Simulation summary

Task: estimate the DFT-r2SCAN result for InGa3NAs3 in Pm (remark: without LO-TO splitting).
Answer: highest phonon wavenumber at q = 0 (without LO–TO splitting) 549 1/cm

Task: estimate the AM05 result for MgHf3N4 in Pm-3m.
Answer: calculated band gap 0.00 eV

Task: estimate the SevenNet-l3i5 (machine-learned potential) result for MgSc3O in Pmmm (remark: doubtful: it relaxed to a cell whose proportions differ from the given one's by over 8%; without LO-TO splitting).
Answer: highest phonon wavenumber at q = 0 (without LO–TO splitting) 384 1/cm

Q: What does MACE-MPA-0 (machine-learned potential) give for BaNi3Zn2 in P6/mmm?
A: The volume is 16.9 Å3/atom.

Task: estimate the DFT-HSE06 result for ordered PbSe0.8Te0.2 in C2/m (+1.5% strain along [001], no Poisson relaxation).
Answer: calculated direct band gap 0.918 eV, strain energy 1.490 meV atom⁻¹ and applied uniaxial stress (σ > 0 for tension) 1.043 GPa

Task: estimate the DFT-PBEsol result for PbSn4S5 in C2/m.
Answer: Hill shear modulus 33.26 GPa, aggregate Young's modulus Y (VRH) 84.32 GPa, Voigt-Reuss-Hill Poisson ratio ν_VRH 0.268, speed of sound (longitudinal, polycrystalline) 4.245 km s⁻¹, polycrystalline transverse sound velocity 2.392 km s⁻¹ and Debye characteristic temperature from elastic data 274.4 K

Q: What does PET-OMat-S (machine-learned potential) give for WRh2Cu in I4/mmm?
A: The c44 is 136.3 GPa, the Voigt-Reuss-Hill Poisson ratio ν_VRH is 0.312, the speed of sound (longitudinal, polycrystalline) is 5.390 km s⁻¹, the polycrystalline transverse sound velocity is 2.819 km s⁻¹ and the Debye characteristic temperature from elastic data is 390.2 K.

Task: estimate the DFT-r2SCAN result for KPd2H in Fd-3m.
Answer: formation energy per atom -0.23 eV/atom